Q: What does HSE give for InSc₂N₃(001) surface in Pmmn, #59 (9.6 Å thin film)?
A: The electron affinity is 4.20 eV.

Task: estimate the HSE result for P_{O} (4-fold site) in TiCaO₃ in Imma, #74 (on 1 of 24 sublattice sites).
Answer: lattice constant a 5.524 Å, lattice constant b 7.666 Å, lattice constant c 5.503 Å, mean distance from the doped site to its 2 nearest neighbours 2.300 Å and change in volume per atom 4.756 %

Q: What does GGA-PBEsol give for GaAu₂CaGe(100) surface in P4/nmm, #129 (4.3 Å thin film)?
A: The work function is 3.72 eV.

Q: What does SevenNet-0 (machine-learned potential) give for PdCo₂Fe₃ in P4/mmm, #123?
A: The volume is 12.4 Å³ per atom.

Task: estimate the GGA-PBEsol result for Al₂GaC(101̄0) surface in P6₃/mmc, #194 (5.3 Å thin film).
Answer: work function 4.02 eV

Q: What does HSE give for YLi₂RbCl₆(112̄0) surface in R3̄, #148 (13.0 Å thin film)?
A: The electron affinity is 2.08 eV.

Task: estimate the MGGAC result for ZnAg₂Mg in Fm3̄m, #225.
Answer: density of states within about 0.4 eV of the Fermi level 0.269 states/eV per atom

Task: estimate the HSE result for TiWO₄(110) surface in I4₁md, #109 (7.1 Å thin film).
Answer: ionization potential 4.67 eV

Q: What does BEEF-vdW give for Ga_{Ir} in L10 IrV in P4/mmm, #123 (12.5% Ga-doped)?
A: The density of states within about 0.4 eV of the Fermi level is 0.954 states/eV per atom.

Q: What does GGA-PBEsol give for neutral Vac_{Cd} in Zn₂Cd₃MgO₆ in R3, #146 (cell size N_atoms = 24)?
A: The calculated widest gap near the Fermi level is 0.472 eV and the calculated gap between filled and empty levels is 0.000 eV.

Q: What does PET-OMat-S (machine-learned potential) give for MnTa₅ in Cmmm, #65?
A: The formation energy is -0.03 eV per atom.

Task: estimate the GGA-PBEsol result for a neutral Sb-on-P antisite in Sr4SbP2 in I-42d (28-atom cell).
Answer: density of states within about 0.4 eV of the Fermi level 0.711 states/eV per atom

Task: estimate the PBEsol+DMFT result for neutral Baᵢ in MoBaSbO₆ in P312, #149 (cell size N_atoms = 27).
Answer: largest lasting moment of a d shell in the paramagnet 1.066 μB and largest instantaneous moment of a d shell 1.814 μB

Q: What does GGA-PBEsol give for the (11-20) surface of Pd3Ni4 in R3m (5.2 Å film)?
A: The density of states within about 0.2 eV of the Fermi level is 1.798 states/eV per atom, the spin polarisation near the Fermi level is -78.74 % and the largest spin moment on one atom is 0.975 μB.

Q: What does optB86b-vdW give for BiZrHf in I4mm, #107 (remark: doubtful: it includes the strain energy of another functional's geometry)?
A: The formation energy is -0.24 eV per atom.

Task: estimate the r2SCAN+rVV10 result for SnPb₄Se₂Te₃ in Imm2, #44 (remark: doubtful).
Answer: hole mass (harmonic mean over directions) 0.105 m_e